Computed values

BiInPt2Ti2 (I-42d) was studied in DFT (r2SCAN) (remark: doubtful), where its effective mass of electrons equals 0.70 m_0.
Mg3SeS2 (Pm) was studied in r²SCAN+rVV10, where its effective mass of electrons equals 0.25 m_0.
AlCl6In (C2) was studied in PBEsol+D3, where its effective mass of electrons equals 0.99 m_0.
A two-dimensional structure of As2O3 (C2) (2 layers thick) was studied in rVV10, where its effective mass of electrons equals 1.69 m_0.
Ba3AsPO2Se6 (P3m1) was studied in MS1 (remark: doubtful), where its effective mass of electrons equals 0.37 m_0.
AlGaIn2SSe3 (Pm) was studied in DFT (LDA), where its effective mass of electrons equals 0.15 m_0.
Br5ClN2Y4 (Cm) was studied in DFT-PBEsol, where its effective mass of electrons equals 1.22 m_0.
Within mBJ, Zn4As5P3 (P1) is found to have an effective mass of electrons of 0.54 m_0.
Within DFT (r2SCAN), Br2NbO (P-1) is found to have an effective mass of electrons of 0.83 m_0.
GaPTe2Se2 (P1) was studied in WC (remark: doubtful: it relaxed to a cell whose proportions differ from the given one's by over 8%), where its effective mass of electrons equals 0.71 m_0.
KRbMnF5 (Pmmm) was studied in LDA+U (remark: doubtful), where its effective mass of electrons equals 3.35 m_0.
Within TPSS, AlGaGe2O7 (Cc) is found to have an effective mass of electrons of 0.34 m_0.
Within DFT (r2SCAN), CaSrTe4 (P4/nbm) is found to have an effective mass of electrons of 0.41 m_0.
AlIn2Se3 (P1) was studied in vdW-DF-C09, where its effective mass of electrons equals 0.14 m_0.
KLiSeO4 (Imm2) was studied in DFT (r2SCAN), where its effective mass of electrons equals 0.63 m_0.
Within optB88-vdW, a two-dimensional structure of ε-InSe (P-6m2) (3 layers thick) is found to have an effective mass of electrons of 0.14 m_0.
Within r²SCAN+D4, AuCuGa2O4 (P-6m2) is found to have an effective mass of electrons of 0.46 m_0.
Al5AsPSb3 (R3m) was studied in DFT-PBEsol, where its effective mass of electrons equals 0.13 m_0.
Within DFT-PBEsol, BiGaHfPt2Zr (I-4) is found to have an effective mass of electrons of 0.75 m_0.
Br2H2OSZr2 (Pm) was studied in rev-vdW-DF2, where its effective mass of electrons equals 1.73 m_0.
A two-dimensional structure of C2FKO6Pb2 (P63/mmc) (1 monolayer) was studied in vdW-DF-C09, where its effective mass of electrons equals 1.91 m_0.
As4Ga5P (I-4m2) was studied in DFT-PBEsol, where its effective mass of electrons equals 0.04 m_0.
Within MGGAC, a sheet of HfS2 (R-3m) (1 layer) is found to have an effective mass of electrons of 0.47 m_0.
Within N12, Cu2S2SiTe2Zn (Fmm2) is found to have an effective mass of electrons of 0.31 m_0.